Compound; Case; Method; Remark; ⁷¹Ga quadrupolar coupling constant C_Q [MHz]
a-InGaZnO₄ at a low density of 4.75 g/cm³; "Ga atom (bonded to 4 O; 3.55 Å from the defect) at interstitial H (charge -1; as H on metal; nearest metals In at 1.7 Å, Zn at 2.8 Å, Ga at 3.6 Å and Ga at 3.8 Å)"; LAK on r²SCAN geometries; "such values missed their lab check; a learned potential made the glass; usually not the lowest form at this charge"; 24.1